DFT results

Formula; Case; Functional; Remark; E_m for migration 10 Å away from the lowest-energy site [eV]
Pb interstitial in carbon-doped oxide (SiCOH) with CH3:Si = 2:3; charge +1, mean over cells; HSE06 on r2SCAN geometries; "not checked against measurements; the glass is a bond-switching model"; 0.83
amorphous BN (sp²-bonded) containing one interstitial Ru atom; charge +1, mean over cells; HSE06 on r2SCAN geometries; "not checked against measurements; the glass is a bond-switching model; an electronic state is unsure; a saddle is unconfirmed"; 2.07
added Cu atom in a-Hf2Si2O5N2; charge 0, mean over cells; PBEsol on r2SCAN geometries; "not checked against measurements; a learned potential made the glass; charge or spin leaves the guest in some cells"; 1.67
interstitial Cu in a bond-switching model of normal-density amorphous SiO2; charge +1, mean over cells; DD-PBE0 on r2SCAN geometries; "not checked against measurements; the glass is a bond-switching model"; 0.74
added Sr atom in a-Al2O3; charge +2, mean over cells; PBEsol on r2SCAN geometries; "not checked against measurements; a learned potential made the glass; a lower path may be missing"; 3.79
extra Cs atom in FSG dielectric (SiOF) (7% F); charge +1, mean over cells; r2SCAN+rVV10 on r2SCAN geometries; "not checked against measurements; the glass is a bond-switching model"; 1.73
Co atom dissolved interstitially in amorphous SiOCN with 11% H content; charge +1, mean over cells; r²SCAN; "not checked against measurements; the glass is a bond-switching model"; 1.17
an extra Li atom in amorphous MgSiO3; charge +1, mean over cells; HSE06 on r2SCAN geometries; "not checked against measurements; a learned potential made the glass"; 1.47
added Zn atom in a-Al3O3N; charge +2, mean over cells; r2SCAN+rVV10 on r2SCAN geometries; "not checked against measurements; a learned potential made the glass; a lower path may be missing"; 2.72
additional Ca atom in carbon-doped oxide (SiCOH) with one methyl per Si atom; charge +2, mean over cells; DD-PBE0 on r2SCAN geometries; "not checked against measurements; the glass is a bond-switching model; a saddle is unconfirmed"; 1.85
added Co atom in a-GeSe2; charge 0, mean over cells; r²SCAN; "not checked against measurements; a learned potential made the glass; charge or spin leaves the guest in some cells; the guest binds to a flaw of the glass in some cells; an electronic state is unsure"; 1.70
an extra Cu atom in hydrogenated amorphous silicon carbide (SiC:H) with 42% H; charge +1, mean over cells; r²SCAN; "not checked against measurements; the glass is a bond-switching model"; 1.60